| formula | system | functional | remark | binding energy Eb (energy released on pairing) for S_O (q = 0) + Nᵢ (q = -1) ⇌ (S_O–Nᵢ) (q = -1) [eV] |
|---|---|---|---|---|
| m-hafnium(IV) oxide | sulfur–nitrogen defect pair (S_O–Nᵢ) | PBE0 | S_O–N_i(-1) can rearrange into a lower defect; S_O–N_i can rearrange into a lower defect; N_i can rearrange into a lower defect; a level of S_O–N_i may be missing | 0.10 |